DFT results

W (110), bare, reaction [C6H5N]H* + Ta(NtBu)(NMe2)3 → [C6H5N]Ta(NtBu)(NMe2)2* + HNMe2 (Ta(NtBu)(NMe2)3 = (tert-butylimido)tris(dimethylamido)tantalum) at a full inhibitor layer of aniline (bound by aniline → C6H6N* + ½ H2; 2.7 per nm²), less one molecule per cell,, 1.48 nm² surface unit cell, gas-phase pressure of 10 Pa
functional: transition-state theory on optB88-vdW//r²SCAN+rVV10
remark: not checked against measurements; from a constrained structure, not a true saddle; its electronic state is in doubt; with estimated vibrations
log10 of the rate constant of the reaction from the adsorbed state in s⁻¹ (250 °C): 3.3

a-SiO$_2$ slab with 4.1 surface OH per nm², reaction O-H* + Ru(EtCp)2 → O-Ru(EtCp)* + EtCpH (Ru(EtCp)2 = bis(ethylcyclopentadienyl)ruthenium) at a full inhibitor layer of (tert-butyl)(dimethylamino)dimethylsilane (bound by SiMe2(tBu)(NMe2) + H* → SiC6H15* + C2H7N; 2.1 per nm²), slab cell with a surface area of 1.45 nm²
functional: ωB97M-V//r²SCAN+rVV10
remark: not checked against measurements; an unconfirmed saddle; one patch of a glass that a learned potential made; the slab has a lower form
transition-state energy (relative to the separated reactants): 1.54 eV
activation barrier (from the adsorbed state): 2.49 eV

bare Cu(111), reaction Ru(tmm)(CO)3 → Ru(tmm)(CO)2* + CO* (Ru(tmm)(CO)3 = tricarbonyl(trimethylenemethane)ruthenium) at a full inhibitor layer of diethyl sulfide (bound by Et2S → C4H9S* + ½ H2; 2.7 per nm²), less one molecule per cell,, 1.48 nm² cell
functional: r²SCAN+rVV10
remark: not checked against measurements; the inhibitors move aside, over an unknown barrier
shift of the transition-state energy by the inhibitor (inhibited less uninhibited surface, each at its best site): 0.07 eV

HfO$_2$ (amorphous, bare surface), reaction HfCp(NMe2)3 → Hf(C5H5)(NMe2)2* + NMe2* (HfCp(NMe2)3 = (cyclopentadienyl)tris(dimethylamido)hafnium), 1.19 nm² surface unit cell, gas-phase pressure of 10 Pa
functional: transition-state theory on r²SCAN+rVV10
remark: this method missed its lab check on sticking probabilities; crowded by its periodic images; one patch of a glass that a learned potential made
Arrhenius activation energy of the reaction from the adsorbed state (250 °C): 0.32 eV
log10 of the prefactor of the reaction from the adsorbed state in s⁻¹ (250 °C): 13.6
log10 of the rate constant of the reaction from the adsorbed state in s⁻¹ (250 °C): 10.6

bare TiN(100), diethylzinc adsorbed on a full inhibitor layer of aniline (bound by aniline → C6H6N* + ½ H2; 4.5 per nm²), 1.78 nm² cell
functional: transition-state theory on r²SCAN+rVV10
remark: not checked against measurements; with estimated vibrations
log10 of the rate constant of molecular desorption in s⁻¹ (150 °C): 12.3

Ru (0001), bare, reaction [C2H3O2]* + Ru(acac)2(CO)2 → [C2H3O2]Ru(acac)2(CO)* + CO (Ru(acac)2(CO)2 = bis(acetylacetonato)dicarbonylruthenium) at a full inhibitor layer of acetic acid (bound by AcOH → C2H3O2* + ½ H2; 7.6 per nm²), slab cell with a surface area of 1.57 nm²
functional: rev-vdW-DF2//r²SCAN+rVV10
remark: not checked against measurements
reaction energy (from the separated reactants to the adsorbed products): 1.28 eV
reaction energy (from the separated reactants to the separated products): 1.50 eV

bare Mo(110), reaction MoCl5 → MoCl4* + Cl* at a full inhibitor layer of FC6H4NH2 (bound by FC6H4NH2 → C6H5NF* + ½ H2; 2.6 per nm²), 1.54 nm² cell, gas at 10 Pa
functional: transition-state theory on optB88-vdW//r²SCAN+rVV10
remark: not checked against measurements; from a constrained structure, not a true saddle; the inhibitors move aside, over an unknown barrier; with estimated vibrations
log10 of the reaction probability per collision (400 °C): -0.1

clean c-TaN(100), distorted, reaction Hf(NMe2)4 → C8H23HfN4* + H* (by C-H scission, on the surface's metal atoms; Hf(NMe2)4 = tetrakis(dimethylamido)hafnium) at a full inhibitor layer of 3-hexyne (bound by hexyne → C6H9* + ½ H2; 3.2 per nm²), slab cell with a surface area of 1.54 nm²
functional: r²SCAN+rVV10
remark: not checked against measurements; its electronic state is in doubt; the ideal slab's distortion is peculiar to this cell
activation barrier (from the adsorbed state): 1.69 eV